GGA-PBEsol predicts that tetragonal InScTi2Ag2 (I4mm, #107) has a formation energy from the elements of -0.1 eV per atom.

r²SCAN gives β-Si3N4 (P63/m) (-1% uniaxial strain along [0001]) a strain energy per atom of 1.760 meV/atom and a uniaxial stress (+ tensile, − compressive) of -5.447 GPa.

MACE-MPA-0+D3(BJ) (machine-learned potential) predicts that Cs2PbZn2Te4 (C2/m) has a formation energy from the elements of -0.7 eV per atom.

PET-OMat-S (machine-learned potential) predicts that La5YAu4Hg2 (I4mm) has an arithmetic mean of the Voigt and Reuss shear moduli of 18.78 GPa, a polycrystalline Young's modulus (Hill) of 51.07 GPa, an elastic stiffness constant C11 of 88.54 GPa, an elastic stiffness constant C12 of 50.65 GPa, an elastic stiffness constant C13 of 45.40 GPa and an elastic stiffness constant C33 of 87.44 GPa.

MACE-MPA-0 (machine-learned potential) gives trigonal LaEr2NC2 (P-3m1, #164) a bulk modulus K of 102 GPa.

AM05 predicts that CdY2ScN (P4/mmm) has a theoretical E_gap of 0.0 eV.

DFT-LDA gives hexagonal ScTeH (P-6m2, #187) (remark: without LO-TO splitting) a highest Γ-point phonon frequency of 859 cm^-1.

TM predicts that tetragonal RhPt2Zn (I-4m2, #119) has a volume of 14 Å³/atom.

r2SCAN+D3(BJ) gives tetragonal ordered Cs0.5K0.5LiTe (P4mm, #99) a highest zone-center phonon frequency of the computed cell of 337.8 cm^-1.

r²SCAN gives tetragonal AgGaSiSe4 (I-4, #82) a density ρ of 4.846 g/cc, a mean distance to the closest neighbouring atom of 2.360 Å, an a of 5.975 Å, a cell parameter along the c axis of 10.01 Å and an Ag-site bond length averaged over the 4 nearest neighbours of 2.651 Å. Experiment gives AgGaSiSe4 (orthorhombic) a density of 5.003 g/cm³ (180 K, calculated from X-ray cell).

MS-PBEl gives cubic Mn2CoSn (F-43m, #216) a volume of 15 Å³/atom.

HSE03 gives hexagonal TiAg3 (P63/mmc, #194) (+2% biaxial (0001) strain at constant perpendicular cell length) a theoretical E_gap of 0.0 eV.

GGA-PBEsol predicts that ScCo3B2 (P6/mmm) (remark: without LO-TO splitting) has a highest Γ-point phonon frequency of 688 cm^-1.

PET-OMat-S (machine-learned potential) gives monoclinic La6Sb2BiAs3 (C2, #5) an aggregate shear-wave velocity V_S of 2.174 km s⁻¹ and a Debye temperature derived from elastic moduli of 225.2 K.

r²SCAN predicts that SrTeO4 (R-3m) (remark: without LO-TO splitting) has a highest Γ-point phonon frequency of 717 cm^-1.

GGA-PBEsol predicts that tetragonal ordered CsNa0.5Li0.5Te (P-4m2, #115) has a volume of 37 Å³/atom.

HISS gives tetragonal LaScGa2 (P4/mmm, #123) (-0.5% axial strain in the [001] direction) a density of electronic states g(E) within roughly 0.2 eV on either side of the Fermi level of 0.440 states/eV per atom and an avg. Fermi velocity v_F of 5.276 10⁵ m/s.

rVV10 gives monoclinic CuAlSe2 (copper aluminium diselenide) (Pm, #6) (under an applied pressure of 0.5 GPa) (remark: without LO-TO splitting) a highest Γ-point phonon frequency of 354 cm^-1.

r²SCAN gives cubic Ir3RhIn4 (Im-3m, #229) a volume of 17 Å³/atom.

rVV10 predicts that triclinic NbSnS2Se2 (P-1, #2) has a density of electronic states g(E) within roughly 0.4 eV on either side of the Fermi level of 0.397 states/eV per atom and a highest zone-center phonon frequency of the computed cell of 286.6 cm^-1.

BEEF-vdW gives ZrSiP2 (Pm) a formation energy from the elements of -0.8 eV per atom.

r²SCAN gives orthorhombic Zr4CN (Cmmm, #65) a density of electronic states g(E) within roughly 0.2 eV on either side of the Fermi level of 0.553 states/eV per atom.

DFT-LDA gives monoclinic Li2H6S3O (Cm, #8) (remark: doubtful: it includes the strain energy of another functional's geometry) a mixing enthalpy with respect to C2/m LiH3O2 and C2/m LiH3S2 of 61.81 meV/atom.

HSE predicts that NiCuTe (F-43m) (at 15 GPa) (remark: without LO-TO splitting) has a highest Γ-point phonon frequency of 268 cm^-1.

r2SCAN+SOC predicts that cubic LaSn2 (Fd-3m, #227) (fixed LaIn2 cell) has a density of electronic states g(E) within roughly 0.2 eV on either side of the Fermi level of 0.710 states/eV per atom.

GGA-PBEsol gives Ti4In3 (P6/mmm) a lowest zone-center optical phonon frequency (negative if imaginary) of 58.37 cm^-1.

MS-PBEl gives rhombohedral PbBi2SnO6 (R3, #146) a volume of 16 Å³/atom.

vdW-DF2 gives orthorhombic CaMg2Se3 (Immm, #71) a theoretical E_gap of 2.0 eV.

r2SCAN+D3(BJ) gives tetragonal ordered K0.5Rb1.5PtH2 (P-4m2, #115) (-2.4% axial strain in the [100] direction) a theoretical smallest valence-to-conduction band gap at the same k-point of 2.171 eV.

revTPSS gives cubic RuIr7 (Fm-3m, #225) a volume of 14 Å³/atom.

r²SCAN gives monoclinic NaI2 (C2/m, #12) a theoretical smallest valence-to-conduction band gap at the same k-point of 2.247 eV.

HSE12s predicts that tetragonal Ni2AgIn (P4/mmm, #123) has a density of electronic states g(E) within roughly 0.2 eV on either side of the Fermi level of 0.266 states/eV per atom, an arithmetic mean of the Voigt and Reuss shear moduli of 47.42 GPa, a polycrystalline Young's modulus (Hill) of 126.9 GPa, an elastic stiffness constant C11 of 196.0 GPa, an elastic stiffness constant C12 of 71.49 GPa and an elastic stiffness constant C13 of 121.5 GPa.